Simulation summary

At the rev-vdW-DF2 level, a nanosheet of TiCl₂ (space group No. 42) (1 layer) shows an electron affinity of 3.53 eV.

According to r2SCAN+rVV10, the VB₃(001) surface (space group No. 12) (16.5 Å film) has a computed band gap of 0.00 eV.

According to WC, Hg₂Cd₂MgSe₅ (space group No. 119) has a formation energy of -0.59 eV per atom.

According to r2SCAN+D3(BJ), WTaS₃Se (space group No. 1) has a lattice constant a of 3.280 Å, a lattice constant b of 5.692 Å and a lattice constant c of 12.82 Å.

At the PBEsol level, the Hf₃O(112̄0) surface (space group No. 182) (11.0 Å film) shows a surface energy of 2.57 J/m².

According to PBEsol, a neutral missing Cr atom in CrTiHf₂N₄ (space group No. 119) (32-atom cell) (remark: doubtful) has a net spin moment of the cell of 7.003 μB.

At the r²SCAN level, a neutral missing Mg atom (6-fold site) in C14 Laves phase Mg₂Ba (36-atom cell, Ba-rich) shows a formation energy of 0.91 eV.

At the r2SCAN+SOC level, N replacing S (next to 3 Mo) in Mo₃TiS₂Se₆ (space group No. 8) (1 in 4) (remark: doubtful: it includes the strain energy of another functional's geometry) shows a substitution energy of 1.80 eV.

At the HISS level, rock-salt ThC (space group Fm-3m) shows a density of states within about 0.4 eV of the Fermi level of 0.184 states/eV per atom.

At the HSE06 level, neutral interstitial Fe in Fe₂Ba₂OSe₂F₂ (space group No. 139) (36-atom cell, from the pure elements) (remark: doubtful: it includes the strain energy of another functional's geometry) shows a formation energy of 3.80 eV.

At the r²SCAN level, the Ga₆ScY₂(101̄0) surface (space group No. 191) (19.0 Å film) shows a work function of 4.25 eV.

At the PET-OMat-S (machine-learned potential) level, Cs₂SCl₄Br₂ (space group No. 139) shows a shear modulus (Hill average) of 6.57 GPa, a Young's modulus (Hill average) of 16.46 GPa, an elastic constant C11 of 18.27 GPa, an elastic constant C12 of 7.71 GPa, an elastic constant C13 of 7.94 GPa and an elastic constant C33 of 16.09 GPa.

According to r²SCAN, the RhLaSi(001) surface (space group No. 198) (6.3 Å film) has a computed band gap of 0.00 eV. In experiments on bulk RhLaSi (cubic, P213), the band gap is 0 eV (a metal, no gap).

According to PBEsol, the TiNa₂O₃(001) surface (space group No. 15) (10.0 Å film) has a surface energy of 0.95 J/m².

According to WC, NaLiO2 (space group P-6m2) has a volume of 11.0 Å³ per atom.

At the AM05 level, a slab cut parallel to the (110) plane of Zn₂CuRu (about 8 Å thick, with Pd for the outermost Cu) shows a density of states within about 0.2 eV of the Fermi level of 0.867 states/eV per atom.

At the r2SCAN+D4 level, AlAsO₄ (space group No. 4) (remark: doubtful) shows a hole mass (harmonic mean over directions) of 3.653 m_e.

According to HISS, Y2O3 (space group C2/m) has a mean electron effective mass of 0.77 electron masses.

According to HSE06, Cd substituting for Ga (site 1 of 7) in Ga7P3Sb4 (space group Cm) (1 in 21) has a computed gap between filled and empty levels of 0.000 eV.

At the r²SCAN level, Cu₃Au₂ (space group No. 83) shows a density of states within about 0.4 eV of the Fermi level of 0.275 states/eV per atom.

According to BEEF-vdW, the (010) surface of MgZr3Pt2PdAl2 (space group Amm2) (18.6 Å film) has a computed band gap of 0.00 eV.

According to r²SCAN, the SnMgF₆(112̄0) surface (space group No. 148) (13.3 Å film) has a surface energy of 0.85 J/m².

According to r2SCAN+rVV10, a neutral Te-on-W antisite defect (site 1 of 4) in W₄TaS₉Te (space group No. 160) (45-atom cell) has a density of states within about 0.4 eV of the Fermi level of 0.200 states/eV per atom.

At the vdW-DF-cx level, the CuAg(112̄0) surface (space group No. 166) (6.9 Å film) shows a surface energy of 1.58 J/m².